Q: What does r2SCAN give for the neutral V_{P} defect (site 4 of 6) in trigonal Al2InP3 in P3m1 (simulation box of 48 atoms) (remark: doubtful: the moment doesn't fit the electron count, so bands are partly filled on this k-mesh)?
A: The net spin moment of the cell is 0.556 μB and the largest spin moment on one atom is 0.052 μB.

Task: estimate the BLYP result for the (100) surface of orthorhombic C4CrMo3 in Imm2 (film thickness 7.1 Å).
Answer: density of states within about 0.2 eV of the Fermi level 0.526 states/eV per atom

Task: estimate the r2SCAN result for the (100) surface of orthorhombic PdTa2 in Fmmm (film thickness 12.7 Å).
Answer: mean distance to the nearest neighbour 2.758 Å, distance between the film's outermost nuclei 10.95 Å and shortest distance between two atoms 2.742 Å

Task: estimate the SevenNet-l3i5 (machine-learned potential) result for Ta4NbAu in Amm2.
Answer: volume 18 Å³ per atom